Calculated properties

the Li2NaRbO2(100) surface (#31) (5.2 Å thick film) was studied in SCAN, where its ionization energy equals 2.7 eV.
the TaSrNO2(010) surface (#26) (11.5 Å thick film) was studied in DFT-r2SCAN, where its ionization energy equals 5.7 eV.
Within PBE+D3(BJ), a sheet of BiSb3Se4Te2 (#6) (layer number N = 1) is found to have an ionization energy of 5.5 eV.
the Al3P2As(11-20) surface (#156) (3.9 Å thick film) was studied in DFT-r2SCAN, where its ionization energy equals 6.2 eV.